Calculated properties

1. AlCl3 on fluorinated m-HfO2(-111), surface F density 18.3 × 10¹⁴ cm⁻², coverage 0.76 per nm², intact: HSE06-D3//r²SCAN+rVV10 (remark: not checked against measurements; counts from the monomer, though the vapour can be largely dimers; the surface is metastable, as it has a lower form; a bond of the surface opens) adsorption energy (negative if bound) -1.62 eV